DFT results

ordered InTa0.5Nb0.5P2Br2, nanosheet; MACE-MPA-0 (machine-learned potential); energy of mixing from InNbP2Br2 and InTaP2Br2 as such sheets: -2.956 meV/atom